Computed values

1. oxidative addition CuCl(g) + SiH₂Cl₂(g) → CuH(SiHCl₂)Cl(g): ωB97X-D3(BJ) Hirshfeld stockholder charge of the first reactant's copper atom 0.42 e, reacting Si-H bond distance in reactant 2 1.47 Å, Mayer bond order in reactant 2 of the Si–H bond involved in the reaction 0.94, net atomic charge of Si in the second reactant from Hirshfeld analysis 0.35 e